| crystal | case | theory | remark | screening function φ(0.9 Å) | screening function φ(1 Å) |
|---|---|---|---|---|---|
| an isolated pair of neutral Sb and Re atoms | lowest electronic state found, the interaction energy over the bare nuclei's repulsion | scalar-relativistic r2SCAN | not checked against measurements | 0.00764 | 0.00540 |